Calculations on Na2PbCl4 (Cmmm) with DFT (r2SCAN) yield a formation energy from the elements of -1.75 eV/atom. With DFT (r2SCAN), we obtain for Pb5Sn2S5Se2 (R3m) a lowest optical-branch frequency at the BZ center (negative for an imaginary mode) of -32.70 1/cm. With DFT (r2SCAN), we obtain for MgGaAlSeS₂Te (P1, triclinic) (+1.6% biaxial strain in the (001) plane, other dimensions held) a lowest optical-branch frequency at the BZ center (negative for an imaginary mode) of 75.02 1/cm, a mean electronic dielectric constant ε∞ of 5.284 and an isotropically averaged refractive index n(λ → ∞) of 2.299. Calculations on RaNaSF (P4/nmm, tetragonal) with DFT (r2SCAN) yield a formation energy from the elements of -2.58 eV/atom. Calculations on SrMgGaAl₂ (Imm2, orthorhombic) with TPSS yield a mean atomic volume of 22.7 Å^3/atom. Calculations on BaLaTe2 (R-3m) with hybrid DFT (HSE06) (remark: without LO-TO splitting) yield a highest phonon wavenumber at q = 0 (without LO–TO splitting) of 138 1/cm. With SCAN+rVV10, we obtain for MgTiO3 (C2/m) (remark: doubtful: it includes the strain energy of another functional's geometry) a formation energy from the elements of -3.28 eV/atom. In the lab, MgTiO3 (R-3) shows a formation enthalpy of -1572.6 kJ/mol (298.15 K, solution calorimetry). Calculations on ScAgTe₂ (P3̄m1, trigonal) with DFT (LDA) yield a mean atomic volume of 24.1 Å^3/atom. With HSE12s, we obtain for Hf6Ga2C (P4/mmm) (on the lattice of Ti6Ga2C) a near-Fermi-level density of states (DOS, window half-width ≈ 0.2 eV) of 0.505 states/eV per atom. Calculations on SbNS2Cl6 (Immm) (at 1.5 GPa) with HISS yield a theoretical electronic band gap of 3.14 eV. With DFT (PBEsol), we obtain for Be₄ZnSe₅ (I4̄m2, tetragonal) a bulk modulus K of 76 GPa. Calculations on NbCo₄Al (F4̄3m, cubic) (+1.5% uniaxial strain along [001]) with SG4 yield a mean atomic volume of 11.8 Å^3/atom.